With r²SCAN+rVV10, we obtain for CuRhBa2 (No. 160) (remark: metallic, and in good metals electrons carry most of the heat) a Pugh's ratio B/G of 3.53, a v_l of 2.42 km s⁻¹, a transverse sound velocity of 1.10 km s⁻¹, a mean acoustic wave velocity of 1.24 km s⁻¹, a θ_D of 113 K and an amorphous limit of the lattice thermal conductivity of 0.24 W/m-K. Calculations on tetragonal yttrium phosphate with DFT (r2SCAN) yield a Pugh's ratio B/G of 2.29, a v_l of 7.46 km s⁻¹, a transverse sound velocity of 3.92 km s⁻¹, a mean acoustic wave velocity of 4.38 km s⁻¹, a θ_D of 570 K and an amorphous limit of the lattice thermal conductivity of 1.6 W/m-K. With DFT (r2SCAN), we obtain for PtPd2LaP (No. 129) (remark: metallic, and in good metals electrons carry most of the heat) a Pugh's ratio B/G of 2.77, a v_l of 4.44 km s⁻¹, a transverse sound velocity of 2.19 km s⁻¹, a mean acoustic wave velocity of 2.46 km s⁻¹, a θ_D of 277 K and an amorphous limit of the lattice thermal conductivity of 0.70 W/m-K. With DFT (r2SCAN), we obtain for IrBa (No. 194) (remark: metallic, and in good metals electrons carry most of the heat) a Pugh's ratio B/G of 2.99, a v_l of 3.18 km s⁻¹, a transverse sound velocity of 1.53 km s⁻¹, a mean acoustic wave velocity of 1.72 km s⁻¹, a θ_D of 164 K and an amorphous limit of the lattice thermal conductivity of 0.36 W/m-K. With DFT (r2SCAN), we obtain for Al6Rh5Ru (No. 71) (remark: metallic, and in good metals electrons carry most of the heat) a Pugh's ratio B/G of 1.70, a v_l of 6.89 km s⁻¹, a transverse sound velocity of 3.96 km s⁻¹, a mean acoustic wave velocity of 4.40 km s⁻¹, a θ_D of 554 K and an amorphous limit of the lattice thermal conductivity of 1.5 W/m-K. With DFT (r2SCAN), we obtain for RhRu5 (No. 8) (remark: metallic, and in good metals electrons carry most of the heat) a Pugh's ratio B/G of 1.73, a v_l of 6.85 km s⁻¹, a transverse sound velocity of 3.91 km s⁻¹, a mean acoustic wave velocity of 4.35 km s⁻¹, a θ_D of 543 K and an amorphous limit of the lattice thermal conductivity of 1.4 W/m-K. Calculations on ZrGeSi (No. 63) with DFT (r2SCAN) (remark: metallic, and in good metals electrons carry most of the heat) yield a Pugh's ratio B/G of 1.37, a v_l of 6.35 km s⁻¹, a transverse sound velocity of 3.86 km s⁻¹, a mean acoustic wave velocity of 4.26 km s⁻¹, a θ_D of 489 K and an amorphous limit of the lattice thermal conductivity of 1.2 W/m-K. Calculations on VTiLa2N5 (No. 36) with DFT (r2SCAN) yield a Pugh's ratio B/G of 2.24, a v_l of 6.11 km s⁻¹, a transverse sound velocity of 3.23 km s⁻¹, a mean acoustic wave velocity of 3.61 km s⁻¹, a θ_D of 450 K and an amorphous limit of the lattice thermal conductivity of 1.2 W/m-K. Calculations on MgSrSi2P4 (No. 82) with DFT (r2SCAN) yield a Pugh's ratio B/G of 2.13, a v_l of 5.93 km s⁻¹, a transverse sound velocity of 3.19 km s⁻¹, a mean acoustic wave velocity of 3.56 km s⁻¹, a θ_D of 380 K and an amorphous limit of the lattice thermal conductivity of 0.88 W/m-K. With DFT (r2SCAN), we obtain for MnSc2HfS6 (R3) a Pugh's ratio B/G of 2.28, a v_l of 5.69 km s⁻¹, a transverse sound velocity of 2.99 km s⁻¹, a mean acoustic wave velocity of 3.34 km s⁻¹, a θ_D of 362 K and an amorphous limit of the lattice thermal conductivity of 0.86 W/m-K. With r²SCAN+rVV10, we obtain for C10H7BF2N2O2 (No. 2) a Pugh's ratio B/G of 2.66, a v_l of 3.46 km s⁻¹, a transverse sound velocity of 1.73 km s⁻¹, a mean acoustic wave velocity of 1.94 km s⁻¹, a θ_D of 271 K and an amorphous limit of the lattice thermal conductivity of 0.85 W/m-K. Calculations on Hf2NiPd (C2/m) with DFT (r2SCAN) (remark: metallic, and in good metals electrons carry most of the heat) yield a Pugh's ratio B/G of 3.76, a v_l of 4.16 km s⁻¹, a transverse sound velocity of 1.84 km s⁻¹, a mean acoustic wave velocity of 2.08 km s⁻¹, a θ_D of 240 K and an amorphous limit of the lattice thermal conductivity of 0.65 W/m-K. Calculations on InNi6Sb (No. 25) with DFT (r2SCAN) (remark: metallic, and in good metals electrons carry most of the heat) yield a Pugh's ratio B/G of 2.94, a v_l of 5.22 km s⁻¹, a transverse sound velocity of 2.53 km s⁻¹, a mean acoustic wave velocity of 2.84 km s⁻¹, a θ_D of 364 K and an amorphous limit of the lattice thermal conductivity of 1.1 W/m-K. With DFT (r2SCAN), we obtain for CaMgTe2O6 (No. 15) a Pugh's ratio B/G of 2.08, a v_l of 3.91 km s⁻¹, a transverse sound velocity of 2.12 km s⁻¹, a mean acoustic wave velocity of 2.36 km s⁻¹, a θ_D of 276 K and an amorphous limit of the lattice thermal conductivity of 0.70 W/m-K. Calculations on Al5AuRh4 (No. 123) with DFT (r2SCAN) (remark: metallic, and in good metals electrons carry most of the heat) yield a Pugh's ratio B/G of 2.18, a v_l of 5.92 km s⁻¹, a transverse sound velocity of 3.16 km s⁻¹, a mean acoustic wave velocity of 3.53 km s⁻¹, a θ_D of 438 K and an amorphous limit of the lattice thermal conductivity of 1.2 W/m-K. With DFT (r2SCAN), we obtain for Ga4IrRhSc2 (No. 38) (remark: metallic, and in good metals electrons carry most of the heat) a Pugh's ratio B/G of 3.55, a v_l of 4.60 km s⁻¹, a transverse sound velocity of 2.08 km s⁻¹, a mean acoustic wave velocity of 2.35 km s⁻¹, a θ_D of 274 K and an amorphous limit of the lattice thermal conductivity of 0.75 W/m-K. With r²SCAN+rVV10, we obtain for UH12C8O6 (No. 2) a Pugh's ratio B/G of 1.78, a v_l of 4.38 km s⁻¹, a transverse sound velocity of 2.48 km s⁻¹, a mean acoustic wave velocity of 2.76 km s⁻¹, a θ_D of 397 K and an amorphous limit of the lattice thermal conductivity of 1.2 W/m-K. With DFT (r2SCAN), we obtain for AlCu3Ca2 (No. 194) (remark: metallic, and in good metals electrons carry most of the heat) a Pugh's ratio B/G of 1.88, a v_l of 4.97 km s⁻¹, a transverse sound velocity of 2.77 km s⁻¹, a mean acoustic wave velocity of 3.09 km s⁻¹, a θ_D of 351 K and an amorphous limit of the lattice thermal conductivity of 0.85 W/m-K. With r²SCAN+rVV10, we obtain for CaBa4Se5 (No. 166) a Pugh's ratio B/G of 1.73, a v_l of 3.96 km s⁻¹, a transverse sound velocity of 2.26 km s⁻¹, a mean acoustic wave velocity of 2.51 km s⁻¹, a θ_D of 231 K and an amorphous limit of the lattice thermal conductivity of 0.45 W/m-K. With DFT (r2SCAN), we obtain for Cu3MgLa2Ge4 (No. 115) (remark: metallic, and in good metals electrons carry most of the heat) a Pugh's ratio B/G of 1.85, a v_l of 4.73 km s⁻¹, a transverse sound velocity of 2.66 km s⁻¹, a mean acoustic wave velocity of 2.95 km s⁻¹, a θ_D of 329 K and an amorphous limit of the lattice thermal conductivity of 0.78 W/m-K. Calculations on Pt4Ti (No. 123) with DFT (r2SCAN) (remark: metallic, and in good metals electrons carry most of the heat) yield a Pugh's ratio B/G of 2.48, a v_l of 4.65 km s⁻¹, a transverse sound velocity of 2.38 km s⁻¹, a mean acoustic wave velocity of 2.67 km s⁻¹, a θ_D of 321 K and an amorphous limit of the lattice thermal conductivity of 0.86 W/m-K. Calculations on Li2Ni3P4O14 (No. 14) with r²SCAN+U yield a Pugh's ratio B/G of 1.73, a v_l of 6.65 km s⁻¹, a transverse sound velocity of 3.80 km s⁻¹, a mean acoustic wave velocity of 4.22 km s⁻¹, a θ_D of 571 K and an amorphous limit of the lattice thermal conductivity of 1.6 W/m-K. With DFT (r2SCAN), we obtain for Cu4CaSr (No. 71) (remark: metallic, and in good metals electrons carry most of the heat) a Pugh's ratio B/G of 2.23, a v_l of 4.15 km s⁻¹, a transverse sound velocity of 2.20 km s⁻¹, a mean acoustic wave velocity of 2.45 km s⁻¹, a θ_D of 266 K and an amorphous limit of the lattice thermal conductivity of 0.63 W/m-K. Calculations on V2ScBiO8 (No. 164) with DFT (r2SCAN) yield a Pugh's ratio B/G of 3.44, a v_l of 5.69 km s⁻¹, a transverse sound velocity of 2.60 km s⁻¹, a mean acoustic wave velocity of 2.93 km s⁻¹, a θ_D of 357 K and an amorphous limit of the lattice thermal conductivity of 1.0 W/m-K. With DFT (r2SCAN), we obtain for AlAgY2 (No. 51) (remark: metallic, and in good metals electrons carry most of the heat) a Pugh's ratio B/G of 2.26, a v_l of 4.44 km s⁻¹, a transverse sound velocity of 2.34 km s⁻¹, a mean acoustic wave velocity of 2.62 km s⁻¹, a θ_D of 271 K and an amorphous limit of the lattice thermal conductivity of 0.62 W/m-K. With DFT (r2SCAN), we obtain for CoZrSc4 (No. 12) (remark: metallic, and in good metals electrons carry most of the heat) a Pugh's ratio B/G of 1.66, a v_l of 5.28 km s⁻¹, a transverse sound velocity of 3.05 km s⁻¹, a mean acoustic wave velocity of 3.39 km s⁻¹, a θ_D of 363 K and an amorphous limit of the lattice thermal conductivity of 0.82 W/m-K. With r²SCAN+rVV10, we obtain for C10H12CdN10O4S2 (No. 14) a Pugh's ratio B/G of 2.27, a v_l of 3.87 km s⁻¹, a transverse sound velocity of 2.04 km s⁻¹, a mean acoustic wave velocity of 2.28 km s⁻¹, a θ_D of 304 K and an amorphous limit of the lattice thermal conductivity of 0.89 W/m-K. With r²SCAN+rVV10, we obtain for La4PtSe3 (Cmmm) (remark: metallic, and in good metals electrons carry most of the heat) a Pugh's ratio B/G of 2.19, a v_l of 3.96 km s⁻¹, a transverse sound velocity of 2.11 km s⁻¹, a mean acoustic wave velocity of 2.36 km s⁻¹, a θ_D of 230 K and an amorphous limit of the lattice thermal conductivity of 0.49 W/m-K. Calculations on Ag2YCa2 (No. 127) with DFT (r2SCAN) (remark: metallic, and in good metals electrons carry most of the heat) yield a Pugh's ratio B/G of 2.27, a v_l of 3.84 km s⁻¹, a transverse sound velocity of 2.02 km s⁻¹, a mean acoustic wave velocity of 2.26 km s⁻¹, a θ_D of 222 K and an amorphous limit of the lattice thermal conductivity of 0.48 W/m-K. With r²SCAN+rVV10, we obtain for MgBa2AsP (No. 36) a Pugh's ratio B/G of 1.70, a v_l of 4.08 km s⁻¹, a transverse sound velocity of 2.34 km s⁻¹, a mean acoustic wave velocity of 2.60 km s⁻¹, a θ_D of 246 K and an amorphous limit of the lattice thermal conductivity of 0.49 W/m-K. Calculations on Co3TaSc2 (No. 65) with DFT (r2SCAN) (remark: metallic, and in good metals electrons carry most of the heat) yield a Pugh's ratio B/G of 1.67, a v_l of 5.47 km s⁻¹, a transverse sound velocity of 3.16 km s⁻¹, a mean acoustic wave velocity of 3.50 km s⁻¹, a θ_D of 422 K and an amorphous limit of the lattice thermal conductivity of 1.1 W/m-K. With r²SCAN+rVV10, we obtain for MgLa3Ba3Te8 (No. 166) (remark: metallic, and in good metals electrons carry most of the heat) a Pugh's ratio B/G of 2.01, a v_l of 3.51 km s⁻¹, a transverse sound velocity of 1.92 km s⁻¹, a mean acoustic wave velocity of 2.14 km s⁻¹, a θ_D of 187 K and an amorphous limit of the lattice thermal conductivity of 0.35 W/m-K.